First-principles data

| Crystal | Symmetry | System | measured | Functional | Remark | Result |
|---|---|---|---|---|---|---|
| Ga3NP2 | I-4m2 | - | - | PBEsol on HSE06 bands + spin-orbit coupling | - | μh (⊥ c, 300 K) 229.6 cm2/V·s; 300 K hole mobility along the crystallographic c axis 141.7 cm2/V·s; hole mobility along the stress direction at 300 K 141.7 cm2/V·s; average μh normal to the stress axis at 300 K 229.6 cm2/V·s |
| TiSi2C3 | P3m1 | at 20 GPa | - | PBEsol on HSE06 bands + spin-orbit coupling | doubtful | μh (⊥ c, 300 K) 226.8 cm2/V·s |
| InAl2P3 | P3m1 | - | - | PBEsol on HSE06 bands + spin-orbit coupling | - | μh (⊥ c, 300 K) 153.2 cm2/V·s; 300 K hole mobility along the crystallographic c axis 19.68 cm2/V·s; in-plane averaged hole mobility μh (strained plane, T = 300 K) 153.2 cm2/V·s; μh,⊥ (⊥ to strained plane, T = 300 K) 19.68 cm2/V·s |
| InGaSSe | P3m1 | - | - | PBEsol on HSE06 bands + spin-orbit coupling | - | μh (⊥ c, 300 K) 25.54 cm2/V·s; 300 K hole mobility along the crystallographic c axis 175.4 cm2/V·s; in-plane averaged hole mobility μh (strained plane, T = 300 K) 25.54 cm2/V·s; μh,⊥ (⊥ to strained plane, T = 300 K) 175.4 cm2/V·s |
| AlN | - | - | hole mobility = 14 cm²/(V s) (wurtzite, 300 K, intrinsic), hole mobility = 14 cm²/(V s) (298 K) | PBEsol on HSE06 bands + spin-orbit coupling | - | μh (⊥ c, 300 K) 27.80 cm2/V·s; 300 K hole mobility along the crystallographic c axis 163.2 cm2/V·s; hole mobility along the stress direction at 300 K 163.2 cm2/V·s; average μh normal to the stress axis at 300 K 27.80 cm2/V·s |
| rhombohedral Al4C3 | R-3m | - | - | PBEsol on HSE06 bands + spin-orbit coupling | - | μh (⊥ c, 300 K) 29.93 cm2/V·s; 300 K hole mobility along the crystallographic c axis 11.50 cm2/V·s; hole mobility along the stress direction at 300 K 29.93 cm2/V·s; average μh normal to the stress axis at 300 K 20.71 cm2/V·s |
| InAl2N3 | P3m1 | - | - | PBEsol on HSE06 bands + spin-orbit coupling | - | μh (⊥ c, 300 K) 40.73 cm2/V·s; 300 K hole mobility along the crystallographic c axis 0.641 cm2/V·s; hole mobility along the stress direction at 300 K 0.641 cm2/V·s; average μh normal to the stress axis at 300 K 40.73 cm2/V·s |
| BeZnS2 | P-4m2 | - | - | PBEsol on HSE06 bands + spin-orbit coupling | doubtful | μh (⊥ c, 300 K) 77.58 cm2/V·s; 300 K hole mobility along the crystallographic c axis 79.19 cm2/V·s; in-plane averaged hole mobility μh (strained plane, T = 300 K) 77.58 cm2/V·s; μh,⊥ (⊥ to strained plane, T = 300 K) 79.19 cm2/V·s |